r²SCAN predicts that a Ga atom (neighbours O at 1.82, 1.82 and 1.83 Å; nearest metal Zn at 2.84 Å; 1.92 Å from the defect) with the most spin in its sphere at an O vacancy (charge +1; the missing O was bonded to 2 Ga and 1 Zn; nearest metals Ga at 1.8 Å, Ga at 1.9 Å, Zn at 2.7 Å, Ga at 3.5 Å and Zn at 3.6 Å) in amorphous In-Ga-Zn-O (In:Ga:Zn = 1:3:2) (remark: a learned potential made the glass; this form is never the stable one in HSE06) has a net s spin on the atom (in its PAW sphere) of 0.050 electrons, a net p spin on the atom (in its PAW sphere) of 0.077 electrons and a net d spin on the atom (in its PAW sphere) of 0.011 electrons.
LAK on r2SCAN geometries gives an O atom (neighbours Ga at 1.80 Å (which has 4 O), Zn at 1.94 Å (4 O), Zn at 1.96 Å (4 O); 2.43 Å from the defect) at interstitial H (charge 0; as H on metal; nearest metals Zn at 1.8 Å, Ga at 2.3 Å, Zn at 2.4 Å, Ga at 2.5 Å and Ga at 3.3 Å) in amorphous InGaZnO4 (cooled at 270 K/ps) (remark: a learned potential made the glass; the structure isn't a minimum in HSE06; this form is never the stable one in HSE06) a net s spin on the atom (in its PAW sphere) of 0.004 electrons and a net p spin on the atom (in its PAW sphere) of 0.079 electrons.
r²SCAN predicts that an O atom (neighbours Zn at 1.93 Å (which has 4 O), Zn at 1.96 Å (4 O), Zn at 1.98 Å (4 O), Zn at 2.07 Å (4 O); 2.62 Å from the defect) at interstitial H (charge 0; as H on metal; nearest metals Zn at 1.7 Å, Zn at 1.8 Å, Zn at 2.1 Å, Zn at 3.0 Å and Zn at 3.1 Å) in In-Zn-O in the amorphous phase (In:Zn at. ratio 1:5) (remark: a learned potential made the glass; the structure isn't a minimum in HSE06; this form is never the stable one in HSE06) has a net s spin on the atom (in its PAW sphere) of 0.002 electrons and a net p spin on the atom (in its PAW sphere) of 0.088 electrons.
r²SCAN predicts that a Ga atom (neighbours O at 1.83, 1.83 and 1.89 Å; nearest metal Ga at 3.03 Å; 1.91 Å from the defect) with the most spin in its sphere at an O vacancy (charge +1; the missing O was bonded to 3 Ga; nearest metals Ga at 1.8 Å, Ga at 1.9 Å, Ga at 2.5 Å, Zn at 3.1 Å and Ga at 3.4 Å) in Ga-Zn-O in the amorphous phase (Ga:Zn at. ratio 5:1) (remark: a learned potential made the glass; this form is never the stable one in HSE06) has a net s spin on the atom (in its PAW sphere) of 0.100 electrons, a net p spin on the atom (in its PAW sphere) of 0.104 electrons and a net d spin on the atom (in its PAW sphere) of 0.007 electrons.